Calculated properties

compound & system & functional & remark & W 4f7/2 BE (vs. EF, one-point calibration to experiment) [eV] & EB(W 4f7/2) − EB(substrate W 4f7/2) [eV] \\
\hline
pristine tungsten (110) substrate & surface W atom (bonded to 10 W, and to Si and Cl of the adsorbate; 0.1 Å above the adsorbate-free surface's top heavy atom; one of 2 alike) beside reacted SiHCl3 (split into Cl2HSi (on W) and Cl (on W)), adsorbate coverage of 0.88 per nm² & PBEsol ΔSCF on r2SCAN+rVV10 geometries & its lab check passed, but had no case like this; other products may be lower & 31.21 & -0.18 \\